According to HISS+SOC, an ultrathin sheet of Pt1 Se8 Sn2 Ta1 [Pm] (1-layer slab) has a work function Φ of 5.36 eV.
At the r2SCAN level, the (010) Mo6 Nb3 W1 surface [P21/m] (slab thickness = 4.5 Å) shows a work function Φ of 4.40 eV.
According to PBEsol, a (010)-oriented film of Mo4 Nb1 (around 9 Å thick, {110} surface in the parent cubic setting, substitutional Re on the outermost Mo sites) has a work function Φ of 4.88 eV.
According to HSE06, the (11-20) Co1 Cu2 Ni3 surface [P3m1] (slab thickness = 7.4 Å) has a work function Φ of 4.17 eV.
According to r2SCAN, the (101) B2 Nb2 Ti1 surface [P4/mbm] (slab thickness = 11.5 Å) has a work function Φ of 3.64 eV.
According to HSE06, the (11-20) Cu2 Ni3 Ru1 surface [P3m1] (slab thickness = 6.3 Å) (remark: doubtful) has a work function Φ of 4.27 eV.
According to HISS+SOC, a (110)-oriented film of Ga1 Ni1 Ta1 (~12 Å thick, outermost Ga replaced by In) has a work function Φ of 4.25 eV.
According to PBEsol, the (100) Br6 Na3 V1 surface [C2] (slab thickness = 10.1 Å) (remark: doubtful: the cells may differ in a second way, such as a distortion that only some of them made, so their differences needn't come from the stated change) has a work function Φ of 5.23 eV.
According to PBEsol, the (11-20) surface of KPtF6 [R-3] (3.7 Å film) has a work function Φ of 8.01 eV.
At the HSE06 level, the (11-20) Ga1 In3 Te4 surface [R-3m] (slab thickness = 6.4 Å) shows a work function Φ of 4.25 eV.
At the MS1 level, the (010) B1 Pt2 surface [Fddd] (slab thickness = 10.7 Å) shows a work function Φ of 5.40 eV.
According to HSE06, the (110) Ag1 Al1 Co1 Ti1 surface [P4mm] (slab thickness = 4.0 Å) has a work function Φ of 4.31 eV.
At the LDA level, the (100) Ir1 Ti2 surface [I4/mmm] (slab thickness = 6.1 Å) shows a work function Φ of 3.32 eV.
According to r2SCAN, the (001) Mn2 Ni1 Pt6 surface [Fmmm] (slab thickness = 5.8 Å) (remark: not the ground state) has a work function Φ of 5.03 eV.
At the PBEsol level, a (110) film of FeIr4Zn (about 8 Å thick, with Mn for the outermost Fe) shows a work function Φ of 5.25 eV.
According to r2SCAN+rVV10, the (0001) Bi3 O1 Se3 surface [P63/m] (slab thickness = 12.1 Å) has a work function Φ of 3.91 eV.